Task: estimate the PBEsol at r2SCAN's lattice result for B on Al's site next to a vacancy of Al in wurtzite AlN [P63mc] (charge 0, C1 symmetry, atom: the defect's B, with 4 N as neighbours) (remark: the ground state's spin is unsure).
Answer: single-atom (Einstein) wavenumber (stiffest axis, with all other atoms held) 722 cm-1